Compound; Case; Method; Remark; Result
clean, distorted cubic TaN(100) surface; S atom (bonded to H and C, and to Ta of the surface) of intact adsorbed MeSH, θ = 0.65 nm⁻²; RPBE ΔSCF on r2SCAN+rVV10 geometries; "its lab check passed, but had no case like this; the thin slab distorts; the surface is metastable, as it has a lower form; the slab is probably too thin, so it may be 0.4 eV off"; S 2p3/2 core-level binding energy relative to E_F (calibrated against one experimental peak) 164.32 eV
hydroxylated monoclinic HfO2(-111), with 2.3 terminal OH, 2.3 bridging OH and 2.3 H2O per nm²; S atom (bonded to H and C, and to Hf of the surface) of intact adsorbed EtSH, coverage 0.76 per nm²; PBEsol ΔSCF on r2SCAN+rVV10 geometries; its lab check passed, but had no case like this; BE(S 2p3/2) relative to E_vac of the surface prior to adsorption (single-line experimental calibration) 168.67 eV
bare TiN(100) surface; "S atom (in FS; bonded to F, and to 2 Ti of the surface) of reacted SF4 (split into FS (on Ti) and 3 × F (on Ti)), θ = 0.86 nm⁻²"; PBEsol ΔSCF on r2SCAN+rVV10 geometries; "its lab check passed, but had no case like this; other products may be lower"; S 2p3/2 core-level binding energy relative to E_F (calibrated against one experimental peak) 162.73 eV
W(110) surface with a 1/2 ML (2×1) oxygen overlayer in threefold sites; "S atom (in C2H5S; bonded to C, and to 3 W of the surface) of reacted EtSH (split into C2H5S (on W) and H (on W)), θ = 0.88 nm⁻²"; r2SCAN ΔSCF on r2SCAN+rVV10 geometries; "its lab check passed, but had no case like this; other products may be lower"; S 2p3/2 core-level binding energy relative to E_F (calibrated against one experimental peak) 162.48 eV
sphalerite-type ZnS(110) with one H2S for each top-layer Zn, one third of them dissociated into SH and H; "surface S atom (bonded to Zn, and to Si of the adsorbate; accepting 2 H bonds from S; 0.1 Å below the adsorbate-free surface's top heavy atom) beside the adsorbed product of the step S-H* + SiH3(NiPr2) → S-SiH3* + HNiPr2, θ = 0.82 nm⁻²"; r2SCAN ΔSCF on r2SCAN+rVV10 geometries; "its lab check passed, but had no case like this; the surface is metastable, as it has a lower form; the product may have lower forms"; "BE(S 2p3/2) relative to E_vac of the surface prior to adsorption (single-line experimental calibration) 166.28 eV; E_B(S 2p3/2) − E_B(substrate S 2p3/2) -0.08 eV; S 2p3/2 CLS in the initial-state approximation, relative to the substrate peak -0.59 eV; final-state contribution to the S 2p3/2 core-level shift relative to the substrate peak 0.51 eV"
pristine p(2×2)-reconstructed Ge(100) with buckled dimers; S atom (bonded to 2 C) of intact adsorbed thiophene, θ = 0.78 nm⁻²; HSE06 ΔSCF on r2SCAN+rVV10 geometries; "its lab check passed, but had no case like this; less sure, as electrons probably drifted into a level that the hole pulls down"; BE(S 2p3/2) relative to E_vac of the surface prior to adsorption (single-line experimental calibration) 167.45 eV
H:Si0.5Ge0.5(100)-(2×1) with both atoms of every dimer singly H-terminated; "S atom (in F3S; bonded to 3 F, and to Ge of the surface) of reacted SF4 (split into F3S (on Ge) and F (on Si)), θ = 0.82 nm⁻²"; PBEsol ΔSCF on r2SCAN+rVV10 geometries; "its lab check passed, but had no case like this; one random arrangement of the alloy; other products may be lower; less sure, as electrons probably drifted into a level that the hole pulls down"; BE(S 2p3/2) relative to E_vac of the surface prior to adsorption (single-line experimental calibration) 170.85 eV
bare monoclinic ZrO2(-111); S atom (bonded to 6 F) of intact adsorbed SF6, coverage 0.75 per nm²; PBEsol ΔSCF on r2SCAN+rVV10 geometries; "its lab check passed, but had no case like this; less sure, as electrons probably drifted into a level that the hole pulls down; functionals disagree widely"; BE(S 2p3/2) relative to E_vac of the surface prior to adsorption (single-line experimental calibration) 177.94 eV